compound & symmetry & case & method & remark & result \\
\hline
Al$_3$As$_2$Sb & P$\bar{3}$m1, #164 & - & OFR2 & - & density of states within about 0.2 eV of the Fermi level 0.316 states/eV per atom \\
strontium ruthenium zinc oxide Sr$_2$RuZnO$_6$ & C2/m, #12 & - & r2SCAN meta-GGA & - & density of states within about 0.2 eV of the Fermi level 0.418 states/eV per atom; spin polarisation near the Fermi level 100 %; largest spin moment on one atom 1.408 μB \\
D023 InPd$_3$ & - & uniaxial [001] strain of +1% & DFT (PBEsol) & doubtful: the average over energy may be far from the value at the Fermi level itself, and can even change the other way & density of states within about 0.2 eV of the Fermi level 0.498 states/eV per atom \\
indium ruthenium phosphide InRu$_2$P & Cmcm, #63 & - & OFR2 & - & density of states within about 0.2 eV of the Fermi level 0.493 states/eV per atom \\